DFT results

compound & symmetry & system & functional & remark & result \\
\hline
IrGe$_{2}$ & Fm$\bar{3}$m & (110) surface plane, d$_{slab}$ = 12.5 Å & HSE & - & computed VBM–CBM gap 0.00 eV \\
Sn$_{6}$InCu$_{3}$Au$_{2}$ & R$\bar{3}$ & (11$\bar{2}$0) surface plane, d$_{slab}$ = 11.2 Å & r²SCAN & - & DOS within ~0.2 eV of E$_{F}$ 0.321 states/eV per atom \\
Au2Ag3In2 & C2/m & - & GGA-PBEsol & without LO-TO splitting & maximum zone-center phonon frequency (no LO-TO splitting) 153 cm-1 \\
Ca5Pd4Ag & P4/mmm & (101) surface, 3.4 Å film & r2SCAN+SOC & doubtful: it includes the strain energy of another functional's geometry & surface energy 0.98 J/m² \\
SnPb$_{4}$S$_{2}$Se$_{3}$ & Cm & (010) surface plane, d$_{slab}$ = 8.5 Å & r²SCAN & - & surface energy 0.24 J/m² \\
full-Heusler AlCo$_{2}$Mn & - & (110) surface plane, d$_{slab}$ = 4.0 Å & BEEF-vdW & - & net magnetization 1.08 μB/atom \\
Sc$_{8}$N$_{5}$ & R$\bar{3}$m & neutral V$_{Sc}$ center (site 3 of 4), 52 atoms per supercell & GGA-PBEsol & - & DOS within ~0.4 eV of E$_{F}$ 0.473 states/eV per atom \\
L12 Pt3In & Pm-3m & - & HSE & - & DOS within ~0.4 eV of E$_{F}$ 0.548 states/eV per atom \\
Ru$_{2}$LaSb$_{2}$ & P4/nmm & neutral V$_{La}$ center, 30-atom host supercell, chemical potentials taken from the elemental phases & r²SCAN & - & energy of formation 4.57 eV \\
Nb5Ir4Pd & P4/mmm & - & GGA-PBEsol & - & V/N 15.6 Å^3/atom \\
Ti$_{3}$C & Immm & (010) surface plane, d$_{slab}$ = 12.5 Å & GGA-PBEsol & - & computed VBM–CBM gap 0.00 eV \\
alpha-ZrBaP$_{2}$O$_{8}$ & C2/m & Cl$_{O}$ center (site 2 of 3), 1-in-32 replacement & r²SCAN & - & energy of substitution 4.51 eV \\
ordered In$_{0.5}$Ga$_{0.5}$As$_{0.5}$Sb$_{0.5}$ & P222$_{1}$ & (110) surface plane, d$_{slab}$ = 17.3 Å & HSE & - & valence band maximum below the vacuum level 4.97 eV \\
ordered PbSe$_{0.75}$Te$_{0.25}$ & P4/mmm & (110) surface plane, d$_{slab}$ = 9.3 Å & GGA-PBEsol & - & surface energy 0.27 J/m² \\
La5Si3O & Fmmm & neutral La vacancy (14-fold site), 36-atom cell & HSE & - & DOS within ~0.4 eV of E$_{F}$ 0.543 states/eV per atom \\
ZnPS3 & R-3 & sheet, 1 layer & r2SCAN+D3(BJ) & - & enthalpy of formation -0.54 eV atom⁻¹ \\
SnLu$_{2}$Cl$_{2}$ & P$\bar{3}$m1 & sheet, layer number N = 1 & r2SCAN+D3(BJ) & - & cleaving energy 0.25 J/m² \\
AlRh$_{3}$La$_{2}$Si$_{4}$ & P$\bar{4}$m2 & - & TM & - & DOS within ~0.4 eV of E$_{F}$ 0.573 states/eV per atom \\
H$_{8}$CdCuO$_{4}$Cl$_{4}$ & P$\bar{1}$ & S$_{O}$ center (2-fold site), 1-in-8 replacement & HLE16 & - & total spin moment m$_{s}$ of the cell 2.001 μ_B; maximum local spin moment 0.467 μ_B \\
RuNi2Cu2 & R-3m & (11-20) surface, 7.7 Å film & GGA-PBEsol & - & mean NN distance 2.426 Å; separation of the film's two opposite outermost atomic planes 6.194 Å; smallest interatomic separation 2.406 Å \\
Ta8Mo & I4/mmm & (101) surface, 12.3 Å film & vdW-DF-C09 & doubtful: it includes the strain energy of another functional's geometry & surface energy 3.28 J/m² \\
Mn2B & I4/mcm & V substituting for Mn, 1 in 16 & SevenNet-l3i5 (machine-learned potential) & - & energy of substitution -0.29 eV \\
RhIr$_{2}$ & P$\bar{3}$m1 & (0001) surface plane, d$_{slab}$ = 13.2 Å & r²SCAN & - & computed VBM–CBM gap 0.00 eV \\
Mn$_{2}$Sr$_{2}$OSe$_{2}$F$_{2}$ & I4/mmm & - & SOGGA & - & computed widest DOS gap near the Fermi level E$_{F}$ 0.443 eV; computed HOMO-LUMO energy gap ΔE$_{HL}$ 0.443 eV \\